ZrSiC2 (P63mc); PET-MAD-S 1.6 (machine-learned potential); elastic constant C44 56.18 GPa
rhombohedral magnesium cadmium mercury telluride (MgCd3Hg3Te7) (R3m); PET-OMat-S (machine-learned potential); elastic constant C44 11.49 GPa